Simulation summary

Q: What does HSE06 + one-dimensional multiphonon theory give for a pair made of F substituting for N and a vacancy on the Ga sublattice in wurtzite gallium nitride (space group P6₃mc, hexagonal) (net magnetization 2 μB (q = +1), 1 μB (q = 0)) (remark: the spin is unsure; the carrier changes its orbital on the way; such values missed their lab check badly, and real capture can be far faster)?
A: The direct NMP hole capture cross section, 300 K, charge state 0 is 1.1e-17 cm², the direct NMP hole capture cross section, 150 K, charge state 0 is 8e-18 cm², the direct NMP hole capture cross section, 450 K, charge state 0 is 1.8e-17 cm², the nonradiative hole capture coefficient at 300 K, direct multiphonon emission, for a centre initially in charge state 0 is 1.1e-10 cm³/s and the Ea(σp) near 300 K, q = 0 before capture is 0.02 eV.

Q: What does LAK on r²SCAN geometries give for a Zn atom (bonded to 4 O; 2.54 Å from the defect) at an O vacancy holding two H (charge +2; as one H on metal and a hydroxyl; the missing O was bonded to 2 In and 2 Ga; nearest metals Ga at 1.8 Å, Ga at 2.2 Å, In at 2.4 Å, In at 2.5 Å and Zn at 3.5 Å) in a-In–Ga–Zn–O with cation ratio In:Ga:Zn = 4:2:3 (remark: such values missed their lab check; a learned potential made the glass)?
A: The C_Q(⁶⁷Zn) is -19.8 MHz.

Task: estimate the rev-vdW-DF2 result for Al(CH3)Cl2 adsorbed on Al-terminated γ-TiAl(110).
Answer: change in zero-point energy upon adsorption 0 eV, q_Bader(ads) -1.06 e, ΔΦ upon adsorption (1 adsorbate per 1.37 nm²) 0.40 eV and highest adsorbate normal-mode frequency (harmonic approximation) 3003 cm^-1

Task: estimate the G0W0@PBEsol on r²SCAN+rVV10 geometries result for a (001) superlattice of rutile TiO2 and SiO2 (1 and 1 cation planes in turn, stress-free, space group Cmmm) (remark: not checked against measurements).
Answer: theoretical Eg 3.18 eV

Q: What does PBEsol on r²SCAN geometries give for Pd diffusion via vacancies in tetragonal CuAl₂ (copper dialuminide) (space group I4/mcm, tetragonal) (substitutional on the Al site, paired with V_Al) (remark: the same calculation in r2SCAN missed its lab check)?
A: The activation energy of diffusion at a fixed vacancy concentration is 0.72 eV.

Q: What does ωB97M-V/SMD//B3LYP-D4 give for the intermediate in the aqueous cleavage of the Si-O bond of Si(OH)2F-OSiH3 (a cluster model of SiO2) by water (helped by ethylenediamine) (3 further explicit waters, etchant at 1 mol/L, associative path; at this point: adduct)?
A: The WBI of the Si–O bond to the leaving group is 0.51, the intrinsic atomic orbital partial charge on the central silicon atom is 1.89 e and the IAO charge q(O) of the leaving atom is -1.03 e.

Q: What does r²SCAN+rVV10 give for the reaction O-MoF5* + H2O → O-MoF4(OH)* + HF (co-reactant's ligand exchange; following O-H* + MoF6 → O-MoF5* + HF; the grafted Mo is bonded to one O of the surface) on hydroxylated α-Al2O3(0001), with 15.3 bridging OH per nm² (1.37 nm² cell) (remark: the saddle may be that of another motion)?
A: The zero-point vibrational contribution to the activation energy out of the adsorbed precursor state is 0.03 eV and the zero-point vibrational energy (ZPVE) correction to the TS energy, relative to the separated reactants is 0.12 eV.

Task: estimate the PBEsol result for the band of the symmetric Si-Cl stretch of Cl bonded to Si (mixed with the Si-Si stretch of SiH bonded to two Cl and Si; one mode per cell) at the reacting site after the step SiHCl3(g) → SiHCl2* + Cl* (at two bonded surface atoms (bare Si and bare Si)) on otherwise hydrogen-terminated Si(110) surface (computational cell 1.3 nm² in area) (remark: not checked against measurements; the product may have lower forms).
Answer: infrared intensity per cell for polarization perpendicular to the surface 31 km/mol

Task: estimate the ωB97M-V//ωB97X-D3(BJ) result for gaseous AlH2Et (name: ethyldihydridoaluminium) (remark: not checked against measurements).
Answer: EA_adiab 0.11 eV and VDE of the anion 0.76 eV

Task: estimate the PBE0-D3(BJ)//ωB97X-D3(BJ) result for gaseous Sn(NMe2)⁻ (triplet, anion of: (dimethylamido)tin) (remark: the singlet is spin-contaminated, so the true gap is probably about twice this).
Answer: ΔE(triplet → singlet) excluding zero-point energy 0.17 eV

Task: estimate the ωB97M-V//ωB97X-D3(BJ) result for the gas-phase dissociation MoCl(PMe3)⁺ → Mo(PMe3)⁺ + Cl (remark: not checked against measurements).
Answer: 0 K dissociation energy 3.50 eV

Task: estimate the HSE06 on r²SCAN+rVV10 geometries result for the Al_Hf point defect in Pca21-HfO₂, located at the 90° domain wall (head-to-tail configuration, wall plane (011)) (twin law (a,b,c) → (a,c,b), defect of charge -1 at (0, 0, 0) in the nonpolar parent-phase cell, 1 defect/74 Å² of wall) (remark: not checked against measurements; the periodic cell distorts the wall's potential step; uncorrected for its images' field, which can attract the wall).
Answer: unsigned energy difference of the defect between the two domains 0.001 eV

Q: What does rev-vdW-DF2 give for the reaction MoCp(CO)2(NO)* → MoCp(CO)2* + NO* on Mo(110) precovered with 11.4 H per nm² (1.75 nm² cell) (remark: this method missed its lab check on clean surfaces' barriers; an adsorbed state may be short-lived; only an estimate, as no saddle converged)?
A: The energy barrier for the surface reaction from the adsorbed initial state is 0.65 eV.

Task: estimate the transition-state theory with Eckart tunneling on r²SCAN-D4//ωB97X-D3(BJ) result for the gas-phase reaction Si(CH3)3(OCH3) + Si(OH)3(Si(OH)3) → Si(CH3)3(Si(OH)3) + Si(OH)3(OCH3) (second reactant: a molecular model of an oxygen vacancy, which is an Si-Si bond; surface modeled: silica) (remark: not checked against measurements).
Answer: log10 k_HPL at 100 °C (k in cm³/molecule/s) -37.1, log10 k_HPL at 200 °C (k in cm³/molecule/s) -33.0, log10 k_HPL at 300 °C (k in cm³/molecule/s) -30.3 and log10 k_HPL at 400 °C (k in cm³/molecule/s) -28.4

Q: What does PBEsol give for Ge substituting for Be in wurtzite beryllium oxide (charge state +2)?
A: The germanium–oxygen distance for the 3 closest oxygen neighbors is 1.77 Å, the harmonic germanium–oxygen stretch constant for the 3 closest oxygen atoms is 23.1 eV/Å², the d(Ge–O) for the 4th nearest O atom is 1.78 Å and the spring constant along the line from germanium to the 4th closest oxygen atom is 20.7 eV/Å².

Task: estimate the HSE06 on r²SCAN geometries result for an O atom (bonded to 3 Ga; 2.96 Å from the defect) (the higher in coupling of 2 such) at an O vacancy (charge 0; the missing O was bonded to 3 Ga; nearest metals Ga at 1.2 Å, Ga at 1.9 Å, Ga at 2.5 Å, Ga at 3.3 Å and Ga at 3.4 Å) in amorphous Ga₂O₃ (a-Ga₂O₃) (remark: such values missed their lab check; a learned potential made the glass; includes a lasting rearrangement of the glass).
Answer: ¹⁷O quadrupole coupling constant (C_Q) 5.62 MHz